Q: What does r2SCAN give for CoSn4 in P4/mmm?
A: The ρλ product along the least favorable axis is 23.2 ×10⁻¹⁶ Ω m².